PbCaRu2O6 [I-42m] | MACE-MPA-0 (machine-learned potential) (remark: without LO-TO splitting) | highest Γ-point phonon frequency: 582 cm^-1